[DFT-r2SCAN] Si3N4 (space group P63/m), β-Si3N4-type structure, in tension along [10-10], other stresses relaxed: true tensile stress at 22.5% strain = 60.6 GPa
[DFT-PBEsol] cubic GaAs (space group F-43m, no. 216), under a constant hydrostatic tension of 2 GPa, in tension along [111], other stresses relaxed, stress and strain counted from the hydrostatic state: true tensile stress at 1% strain = 1.18 GPa, true tensile stress at 2.5% strain = 2.89 GPa, true tensile stress at 5% strain = 5.48 GPa, true tensile stress at 7.5% strain = 7.63 GPa, true tensile stress at 10% strain = 9.26 GPa, true tensile stress at 12.5% strain = 10.3 GPa